We ran harmonic transition-state theory on r2SCAN+rVV10//rev-vdW-DF2 on the elementary step CH$_{3}$CH$_{2}$I* → CH$_{2}$CH$_{2}$I* + H* on CO-covered Ir(111) with 7.8 preadsorbed CO per nm² (lateral cell area: 1.03 nm²) (remark: the same calculation in rev-vdW-DF2 missed its lab check on clean surfaces' barriers; the barrier may be too high, as the path starts above the reactants' lowest state; the layer rearranges into a higher form than its reference, and a lower one may exist) and found that its log10 of the reactive sticking probability at 300 °C, assuming no blocking by the layer is -8.8.
We ran r2SCAN+rVV10 on one Ar atom in a-GeO$_{2}$ (at one cell's bottleneck, in a ring of 7 Ge and 7 O atoms, centred 2.36 Å from the nearest atom of the undisturbed glass, closest contact Ar to O 2.77 Å, at the transition state) (remark: a learned potential made the glass) and found that its highest harmonic frequency of the guest (host atoms fixed) is 200 cm⁻¹ and its 2nd highest harmonic eigenfrequency of the guest with the glass immobilised is 120 cm⁻¹.
When the $\mathrm{V_{O}}$–$\mathrm{Ca_{Hf}}$ complex in monoclinic hafnium dioxide (charge -1, spin 1/2, on the O site with 3 Hf at a mean 2.08 Å, about C1 symmetry, nucleus: O with 3 Hf at 2.04 to 2.18 Å, 3.73 Å from the atom with the most spin) is calculated with r2SCAN on HSE06 geometries (remark: in a test radical the isotropic part was over 25% off the all-electron value), the ¹⁷O hyperfine coupling (A$_{xx}$ + A$_{yy}$ + A$_{zz}$)/3 is -9.16 MHz and the anisotropic ¹⁷O hyperfine coupling constant b (A∥ = a + 2b) is -1.71 MHz.
We ran r2SCAN+rVV10 on a shorted capacitor of polar (Pca21) Hf0.5Zr0.5O2 (001) between Ti-ended TiN(111) electrodes (8 cation planes thick, ordered alloy, rock-salt TiN strained to fit the film, abrupt single-domain model, polarization counted from cubic fluorite, with V in place of all the outermost cations and 1/2 O added for each outermost cation at its top interface, polarized away from the top interface, planes counted from the interface that the polarization points away from) (remark: not checked against measurements; some inner layers became distorted) and found that its g(E$_{F}$) for cation layer 7 is 0.035 per eV per cation and its g(E$_{F}$) for cation layer 8 is 0.32 per eV per cation.
When C on Si's site near the interface of SiO2 on the polar faces of 4H-SiC (model 3) (1.6 Å into the 4H-SiC from interface 2, the C face, (000-1), of 4H-SiC against SiO2, at a site bonded to 4 C, Fermi level at the VBM of 4H-SiC, against graphite and Si) is calculated with HISS (remark: one site in one model; includes a wider rearrangement of the stack; not checked against measurements), the formation energy of the -2 charge state is 9.50 eV.
When CH$_{3}$CH$_{2}$I* → CH$_{2}$CH$_{2}$I* + H* on Pt(111) is calculated with harmonic transition-state theory on RPBE//rev-vdW-DF2 (remark: further bonds break past the saddle), the log10(k$_{f}$/s⁻¹) at 200 °C is 10.1, the log10(k$_{f}$/s⁻¹) at 300 °C is 10.5, the log10(k$_{f}$/s⁻¹) at 400 °C is 10.8, the log10(k$_{rev}$/s⁻¹) at 300 °C, per site at unit coverages is 12.9 and the log₁₀ of the surface reaction probability per collision from the gas phase at 300 °C is -4.8.
We ran optB88-vdW//rev-vdW-DF2 on the reaction CH3CH2CH2* → CH3CHCH2* + H* on Al/Ru-terminated RuAl(110) (remark: not checked against measurements) and found that its ΔE of reaction with adsorbates at infinite separation is -0.47 eV.
We ran harmonic transition-state theory on rev-vdW-DF2 on the reaction Ni(CH2CHCH2)(Cp)* → Ni(cyclo[CCHCHCHCH])(CH2CHCH2)* + H* on Al/Ni-terminated NiAl(110) precovered with 12.8 Al per nm² (lateral cell area: 0.94 nm²) (remark: this method missed its lab check on clean surfaces' barriers; the surface itself rearranges; a lower path, on which other bonds change too, may exist) and found that its log10(k$_{f}$/s⁻¹) at 200 °C is -8.9, its log10(k$_{f}$/s⁻¹) at 300 °C is -5.2, its log10(k$_{f}$/s⁻¹) at 400 °C is -2.5 and its log₁₀ of the surface reaction probability per collision from the gas phase at 300 °C is -5.8.
We ran optB88-vdW on rev-vdW-DF2 geometries on an ordered monolayer of the phosphonic acid C8H19O3P (R-PO(OH)2 → RPO3H* + ½ H2, R = octyl) on uncovered β-Mo$_{2}$N (001) surface (molecular coverage 3.69 nm⁻², 2 per periodic cell) (remark: not checked against measurements; r2SCAN+rVV10's magnetism here may be an artefact; the uncoated surface has a lower, rebuilt form; protons moved, so the layer isn't quite the equation's product) and found that its reaction energy per molecule relative to the uncoated surface and gas-phase molecules (negative = favorable) is -4.15 eV.
We ran rev-vdW-DF2 on a bilayer of MoSiGeN4 (N-Ge-N-Mo-N-Si-N from the bottom) on MoSi2N4 in AbBcBbA CbBaBbC stacking (sites lettered from the bottom, anions in capitals, strained to a common lattice) (remark: not checked against measurements) and found that its energy relative to AbBcBbA BaAcAaB stacking is 34.41 meV per unit cell, its vertical separation between the closest atomic planes of neighboring layers is 3.054 Å, its out-of-plane potential difference (top minus bottom, in vacuum) is 552.3 mV, its rigid-layer shear (C) mode frequency is 9.7 cm⁻¹ and its interlayer breathing mode frequency in the rigid-layer approximation is 28.6 cm⁻¹.
We ran r2SCAN+rVV10 on a C atom (in C2H8NSi; bonded to 3 H and N; one of 2 alike) of reacted SiH3(NMe2) (split into C2H8NSi (on N and Si) and H (on Si)) on β-Si$_{3}$N$_{4}$ (0001) surface without adsorbates (surface coverage 0.67 nm⁻²) (remark: the surface is metastable, as it has a lower form; other products may be lower) and found that its internuclear distance of the carbon-hydrogen bond is 1.09 Å, its internuclear distance of the carbon-nitrogen bond is 1.51 Å and its z coordinate relative to the highest non-hydrogen atom of the slab without adsorbate is 2.0 Å.
We ran r2SCAN on interstitial In in amorphous Ta$_{39}$Al$_{14}$N$_{47}$ (relaxed from the largest voids, site-averaged) (remark: not checked against measurements; a learned potential made the glass) and found that its insertion energy relative to bulk In is 2.88 eV.
When polar orthorhombic (Pca21) HfO2 with Mg on 6.25% of the cation sites and compensating vacancies on 3.12% of the O sites ((111) film at +2% biaxial strain, one quasi-random Hf30Mg2O62 cell, lowest unconstrained path found for polarization reversal in 32 formula units) is calculated with HSE06 on r2SCAN+rVV10 geometries, the calculated E$_{g}$ (at the transition state) is 5.7 eV.
When gaseous Ga(tBu) (name: (tert-butyl)gallium) is calculated with binary-encounter-Bethe (BEB) theory on G0W0 levels//ωB97X-D3(BJ) (remark: this method missed its lab check), the peak electron-impact total ionization cross section (TICS) is 15.9 Å².
We ran ωB97M-V/SMD//B3LYP-D4 on the Si–Si bond of the Si cluster SiH(OH)$_{2}$–SiH$_{3}$ oxidized by aqueous CH3C(O)OOH in the presence of HF (stepwise oxidation mechanism, with 3 additional explicit waters, etchant as a preformed complex at 1 M) (remark: this method missed its lab check) and found that its electronic energy of the post-reaction complex with respect to the separated reactants is -601.1 kJ mol⁻¹.
We ran r2SCAN on an H atom (of a hydroxyl; nearest O at 0.973 and 1.93 Å; its O has In at 2.26 Å (which has 6 O), In at 2.37 Å (6 O), In at 2.39 Å (5 O)) at interstitial H (charge -1; as a hydroxyl; nearest metals Zn at 2.6 Å, In at 2.7 Å, Ga at 2.8 Å, In at 2.9 Å and In at 2.9 Å) in amorphous indium gallium zinc oxide with an atomic ratio of In:Ga:Zn = 5:1:6 (remark: such values missed their lab check, which had only other elements; a learned potential made the glass; it may ionize in a larger cell; metals trap two of the electrons, and in HSE06 such forms are almost never as stable as charge +1) and found that its ²H QCC (C_Q) is 0.272 MHz and its electric field gradient asymmetry parameter is 0.01.
We ran harmonic transition-state theory on r2SCAN+rVV10//rev-vdW-DF2 on the reaction Cu(hfac)* → Cu* + hfac* on Al/Cu-terminated η2-CuAl(001) (axes b < c < a) (hfac: hexafluoroacetylacetonate) (remark: the same calculation in rev-vdW-DF2 missed its lab check on barriers) and found that its log10(k$_{f}$/s⁻¹) at 200 °C is 0.6, its log10(k$_{f}$/s⁻¹) at 300 °C is 2.8, its log10(k$_{f}$/s⁻¹) at 400 °C is 4.3 and its log10(k$_{rev}$/s⁻¹) at 300 °C, per site at unit coverages is 6.4.
When an antiparallel bilayer of Bi2Te3 in AbCaB CbAcB stacking (stacking written from the bottom layer up, anion sites capitalized) is calculated with LDA (remark: not checked against measurements), the VBM relative to the vacuum level above is -5.125 eV and the conduction band edge E$_{c}$ relative to the vacuum level on the upper side is -4.570 eV.
We ran ωB97M-V//ωB97X-D3(BJ) on the gas-phase oxidative addition Mo(EtCp)2 + Si2H6 → Mo(EtCp)2(SiH3)2 and found that its Eckart tunnelling factor for the highest-energy transition state of the triplet pathway at 100 °C is 1, its Eckart tunnelling factor for the highest-energy transition state of the triplet pathway at 200 °C is 1, its Eckart tunnelling factor for the highest-energy transition state of the triplet pathway at 300 °C is 1 and its Eckart tunnelling factor for the highest-energy transition state of the triplet pathway at 400 °C is 1.
We ran HSE06-D3(BJ)//r2SCAN+rVV10 with a ωB97M-V cluster correction on the reaction O-H* + O-B(NMe2)2* → (O)2B(NMe2)* + HNMe2 (later ligand exchange; following O-H* + B(NMe2)3 → O-B(NMe2)2* + HNMe2; the grafted B is bonded to one O of the surface) on a-SiO$_{2}$ surface with an areal OH density of 4.1 × 10¹⁴ cm⁻² (lateral cell size 1.45 nm²) (remark: not checked against measurements; one patch of a glass that a learned potential made) and found that its energy of the separated products relative to the initial state is 0.23 eV, its E$_{adsorbed}$ products − E$_{reactants}$, before desorption is -0.33 eV and its energy cost of releasing the product molecule from the surface into the gas phase is 0.56 eV.
When a Zn atom (bonded to 5 O; 2.81 Å from the defect) at interstitial H (charge -1; as a hydroxyl; nearest metals Ga at 2.3 Å, Ga at 2.3 Å, Zn at 2.8 Å, Zn at 3.0 Å and In at 3.0 Å) in amorphous indium gallium zinc oxide with an atomic ratio of In:Ga:Zn = 1:2:1 is calculated with r2SCAN (remark: such values missed their lab check; a learned potential made the glass; metals trap two of the electrons, and in HSE06 such forms are almost never as stable as charge +1; includes a lasting rearrangement of the glass), the electric quadrupole interaction constant C_Q(⁶⁷Zn) is 23.2 MHz and the electric field gradient asymmetry parameter is 0.31.
We ran optB86b-vdW on r2SCAN geometries on $\mathrm{Pt_{Ru}}$ in RuSi (ruthenium monosilicide) (space group Pm$\bar{3}$m) (remark: not checked against measurements; may not be converged with the cell's size) and found that its solution energy of Pt relative to bulk Pt and bulk Ru is 1.24 eV.
We ran ωB97M-V with measured sublimation enthalpies on the reaction 1/2 [RhCl(PF3)2]2(g) + 1/2 SiH4(g) → Rh(s) + 2 PF3(g) + 1/2 SiCl2(g) + H2(g) (remark: this method missed its lab check) and found that its heat of reaction at 298 K (ΔH) is 0.56 eV.
We ran HSE06 on r2SCAN+rVV10 geometries on Ba,Ta-codoped polar orthorhombic Hf$_{0.5}$Zr$_{0.5}$O$_{2}$ (Pca2₁) with 3.12% Ba and 6.25% Ta on the cation sites (stress-free, one Zr$_{15}$Hf$_{14}$Ta$_{2}$BaO$_{64}$ SQS, most favourable unconstrained ferroelectric reversal path identified in a cell of 32 f.u.) (remark: the saddle is unconfirmed) and found that its calculated E$_{g}$ (at the transition state) is 5.3 eV.